compound & space group & system & method & remark & result \\
\hline
AuAg$_{9}$In$_{2}$ intermetallic & P4/mmm & -2.4% biaxial strain in the (100) plane & PBEsol & doubtful & density of states within about 0.4 eV of the Fermi level 0.270 states/eV per atom; energy relative to the unstrained cell 8.738 meV/atom \\
zirconium niobium carbide ZrNbC$_{2}$ & R$\bar{3}$m & - & r2SCAN & doubtful: it includes the strain energy of another functional's geometry & formation energy -0.9 eV/atom \\